First-principles data

| Crystal | Symmetry | Case | Method | E_surf [J/m²] |
|---|---|---|---|---|
| spinel MnSc₂S₄(110) slab | - | outermost layer half a layer of S, subsurface half a layer of Sc, half a layer of S and MnScS₂ | r²SCAN | 0.97 |
| TbRu₂Ge₂(101) slab | I4/mmm | outermost layer Ge, subsurface Ru | r²SCAN | 1.98 |
| B20 PdAl(110) slab | - | outermost layer Pd, subsurface PdAl | r²SCAN | 1.91 |
| Ca2Ti3O8 | C2/m | (110) surface, ending in O over O and CaTi | r²SCAN | 0.97 |
| β′-AgZn(111) slab | - | outermost layer half a layer of Ag, subsurface Zn | r²SCAN | 1.14 |
| Y₃As₂P(10-12) slab | P-3m1 | outermost layer Y₃As₂P, subsurface Y₃As₂P | r²SCAN | 0.76 |
| HIO₃(001) slab | P2₁2₁2₁ | outermost layer O, subsurface O | r²SCAN+rVV10 | 0.51 |
| SrBON | P21/c | (10-2) surface, ending in O over B | r²SCAN | 0.79 |
| Sr₃Au₄Sn₄(114) slab | Immm | outermost layer Au, subsurface Au and Sn | r²SCAN | 0.52 |
| AgPSe(010) slab | Pnma | outermost layer AgPSe, subsurface AgPSe | r²SCAN | 0.28 |
| NdMn₂Si₂(001) slab | I4/mmm | outermost layer half a layer of Nd, subsurface Si | r²SCAN | 1.60 |
| MnSeO₃(011) slab | P2₁/c | outermost layer O, subsurface Mn and SeO₂ | r²SCAN+U | 0.30 |
| NiIr(101) slab | I4₁/amd | outermost layer Ni, subsurface Ir | r²SCAN | 2.67 |
| Sc₃O(10-10) slab | P6₃/mcm | outermost layer Sc, subsurface ScO | r²SCAN | 1.47 |
| C15 ScFe₂(111) slab | - | outermost layer half a layer of Fe, subsurface Sc | r²SCAN | 2.10 |
| SmEr3S6 | P21/m | (001) surface, ending in S over Er | r²SCAN | 1.03 |